the inward-diffusion transition state of O at the stepped Ir(211) surface (the most weakly bound atom of an adsorbed layer of 15.1 O atoms/nm² (11 per cell), with the others left on the surface, between its most stable site on the surface and that up to 2.15 Å deep) was studied in rev-vdW-DF2, where its magnitude of the largest host-atom displacement from all O in the simulation cell equals 1.42 angstrom and its host-lattice strain energy per cell due to all O atoms equals 6.16 eV.

Within rev-vdW-DF2, subsurface F interstitial at the Si-terminated (112) surface of tetragonal MoSi2 (the most weakly bound atom of an adsorbed layer of 9.7 F atoms/nm² (8 per cell), with the others left on the surface, most stable site up to 2.15 Å deep) is found to have a magnitude of the largest host-atom displacement from all F in the simulation cell of 1.36 angstrom and a host-lattice strain energy per cell due to all F atoms of 5.80 eV.

atomic nitrogen adsorbed on the Si–Ti-terminated (210) surface of TiSi (axes b < c < a, the most weakly bound atom of an adsorbed layer of 5.1 N atoms/nm² (5 per cell), with the others left on the surface, most stable site) was studied in rev-vdW-DF2, where its magnitude of the largest host-atom displacement from all N in the simulation cell equals 1.00 angstrom and its host-lattice strain energy per cell due to all N atoms equals 3.01 eV.

Within rev-vdW-DF2, subsurface interstitial O under the Ni/Si-terminated NiSi(010) surface (axes b < a < c, the most weakly bound atom of an adsorbed layer of 10.4 O atoms/nm² (6 per cell), with the others left on the surface, most stable site 2.15 to 4.3 Å deep) is found to have a magnitude of the largest host-atom displacement from all O in the simulation cell of 1.20 angstrom and a host-lattice strain energy per cell due to all O atoms of 4.71 eV.